First-principles data

VTiSe$_2$Te$_2$, free-standing 2D crystal by PW91 → calculated band gap 0.00 eV
RhCu intermetallic (space group No. 187), (0001) in-plane biaxial strain of +1% by SCAN → calculated band gap 0.00 eV